Simulation summary

Task: estimate the PBEsol on HSE06 geometries result for a regular Si-Si bond with added H (charge +1; 1.9 Å into the Si from the interface; nearest its centre are H at 0.3 Å, Si at 1.6 Å and Si at 1.6 Å) in a stack of SiO₂ film on the Si(001) substrate in model 2 (remark: atoms' shifts narrowly missed their lab check; one small model of the interface).
Answer: defect-induced Si 2p core-level binding energy shift (initial-state approximation, mean of 2 atoms at 3.3 Å from the defect centre) 0.55 eV, defect-induced Si 2p core-level binding energy shift (initial-state approximation, mean of 2 atoms at 3.7 Å from the defect centre) 0.43 eV, initial-state O 1s binding energy shift due to the defect, for a single atom 3.9 Å from the defect centre 0.39 eV, initial-state Si 2p binding energy shift due to the defect, for a single atom 4.1 Å from the defect centre 0.37 eV, initial-state Si 2p binding energy shift due to the defect, for a single atom 4.2 Å from the defect centre 0.39 eV and initial-state Si 2p binding energy shift due to the defect, for a single atom 4.4 Å from the defect centre 0.28 eV